{"formula": "Li2MgCoF6", "sg": "R3", "case": "Pb substituting for Li (6-fold site), 1 in 8", "xc": "SOGGA11-X", "theoretical gap between filled and empty levels [eV]": 2.884, "net spin moment of the cell [μB]": 11, "largest spin moment on one atom [μB]": 2.801}
{"formula": "HfPt3S2Se6", "sg": "Cm", "case": "Hf(i)^{0} defect, 24-atom cell", "xc": "HSE06+D3(BJ)", "theoretical gap between filled and empty levels [eV]": 0.190}
{"formula": "monoclinic zinc molybdenum oxide", "case": "Na(Mo) defect, 1 in 4", "xc": "DD-r2SCANH", "theoretical gap between filled and empty levels [eV]": 0.590, "net spin moment of the cell [μB]": 5, "largest spin moment on one atom [μB]": 1.025}
{"formula": "Hf2Se3Te", "sg": "Pm", "case": "Se(Te)^{0} defect, 24-atom cell", "xc": "N12", "theoretical gap between filled and empty levels [eV]": 0.131}
{"formula": "La2O6SnSr", "sg": "P21/c", "case": "Nb(Sn) defect, 1 in 4", "xc": "CAM-B3LYP", "theoretical gap between filled and empty levels [eV]": 4.652, "net spin moment of the cell [μB]": 1, "largest spin moment on one atom [μB]": 0.531}
{"formula": "AgAsCuO4", "sg": "I-4", "case": "Ag(Cu)^{0} defect, 28-atom cell", "xc": "GGA-PBEsol", "remark": "doubtful", "theoretical gap between filled and empty levels [eV]": 0.000}
{"formula": "cotunnite-type calcium difluoride", "case": "Rh(Ca) defect, 1 in 8", "xc": "GGA-PBEsol", "theoretical gap between filled and empty levels [eV]": 0.870}
{"formula": "lead diselenide (PbSe2)", "sg": "I4/mcm", "xc": "vdW-DF2", "theoretical gap between filled and empty levels [eV]": 0.000}
{"formula": "Al9Mn3Si", "sg": "P63/mmc", "xc": "HSE06 hybrid DFT", "remark": "doubtful: the moment doesn't fit the electron count, so bands are partly filled on this k-mesh", "theoretical gap between filled and empty levels [eV]": 0.000, "largest spin moment on one atom [μB]": 2.503}
{"formula": "chalcopyrite silver aluminum ditelluride", "case": "Ru(Ag) defect, 1 in 8", "xc": "GGA-PBEsol", "theoretical gap between filled and empty levels [eV]": 0.000}
{"formula": "caesium iodate (CsIO3)", "sg": "Pmn21", "case": "N(O) defect (5-fold site), 1 in 18", "xc": "r2SCAN meta-GGA", "theoretical gap between filled and empty levels [eV]": 1.312}
{"formula": "Mo3Re2S7Te3", "sg": "Cm", "case": "neutral sulfur-on-rhenium antisite defect (site 1 of 2), 30-atom host supercell", "xc": "r2SCAN meta-GGA", "theoretical gap between filled and empty levels [eV]": 0.000}